Computed values

DFT-PBEsol predicts that Ga3BAs4 in R3m, no. 160 has a formation energy from the elements of -0.10 eV atom⁻¹.

hybrid DFT (HSE06) predicts that L12 TiPd3 in Pm-3m, no. 221 (+2% biaxial strain in the (001) plane, other dimensions held) has a theoretical energy gap of 0.00 eV.